{"compound": "diffusion of subsurface S toward the stepped Rh(211) surface", "system": "areal density 1.4 S atoms/nm², from the strongest binding site no more than 2.15 Å below the surface to the strongest one on it", "method": "rev-vdW-DF2 + harmonic transition-state theory", "remark": "not checked against measurements; a host atom moved far off its site; rough, as the saddle is mainly a motion of other atoms; the saddle leads to a state with a displaced host atom", "log10 k (k in s⁻¹) at 200 °C": 10.6, "log10 k (k in s⁻¹) at 300 °C": 11.0, "log10 k (k in s⁻¹) at 400 °C": 11.3}